monoclinic ZrTiSe2Te2 in P2/m; r2SCAN+D3(BJ); volume 26.6 Å³ per atom
tetragonal Ti2VGe2(101) surface in P4/mbm, film thickness 9.3 Å; hybrid DFT (HSE06) (remark: doubtful: it includes the strain energy of another functional's geometry); surface energy 2.23 J/m²
tetragonal Hf4Cu3AgGe8 in I-42m; PET-OMAD-S (machine-learned potential); transverse speed of sound in a polycrystal 2.510 km/s; elastic Debye temperature 328.7 K
orthorhombic ordered ZrS1.5Se0.5 in Pmn2_1, 2D sheet, N = 4 layers; rVV10 (remark: doubtful); electron affinity 5.55 eV